Calculations on hexagonal AlNbTiC (P63mc, no. 186) with PET-MAD-S 1.6 (machine-learned potential) (remark: without LO-TO splitting) yield an ω_max(Γ) of 651 cm⁻¹.

Calculations on tetragonal ZrHf2CN2 (I4mm, no. 107) with PET-OMat-S (machine-learned potential) (remark: without LO-TO splitting) yield an ω_max(Γ) of 568 cm⁻¹.

Calculations on HfZr4N5 (I4/m) with PET-OMat-S (machine-learned potential) (remark: without LO-TO splitting) yield an ω_max(Γ) of 480 cm⁻¹.

With Stillinger-Weber (force field), we obtain for trigonal ZnHgSeTe (P3m1, no. 156) (remark: without LO-TO splitting) an ω_max(Γ) of 306 cm⁻¹.